r2SCAN meta-GGA run on Al8Ti8Ta5Nb3O48 in Cm, monoclinic finished: formation energy per atom = -3.2 eV atom⁻¹
r2SCAN+U run on CuCo2AuO4 in P-6m2, hexagonal finished: formation energy per atom = -1.0 eV atom⁻¹
r2SCAN meta-GGA run on YAgO2 in P63/mmc, hexagonal finished: formation energy per atom = -2.5 eV atom⁻¹
r2SCAN+rVV10 run on AuInO2 in R-3m finished: formation energy per atom = -1.2 eV atom⁻¹
r2SCAN meta-GGA run on PbBiMnO4 in Pbam, orthorhombic finished: formation energy per atom = -1.5 eV atom⁻¹
r2SCAN+D4 run on Zr4N3Cl2 in P-3m1, trigonal finished: formation energy per atom = -2.0 eV atom⁻¹
r2SCAN+rVV10 run on TeS2O8 in C2/c, monoclinic finished: formation energy per atom = -1.2 eV atom⁻¹
r2SCAN meta-GGA run on Rb2NaBiF6 in C2/m, monoclinic finished: formation energy per atom = -2.8 eV atom⁻¹
HSEsol run on Al3BS6 in P63 finished: formation energy per atom = -1.0 eV atom⁻¹
r2SCAN meta-GGA run on zirconium trihydride in R3m, rhombohedral finished: formation energy per atom = -0.3 eV atom⁻¹
HSEsol run on ordered Cd0.5Zn0.5P2 in C2221, orthorhombic finished: formation energy per atom = -0.1 eV atom⁻¹
r2SCAN meta-GGA run on La2YTa3O12 in C2/c, monoclinic finished: formation energy per atom = -3.5 eV atom⁻¹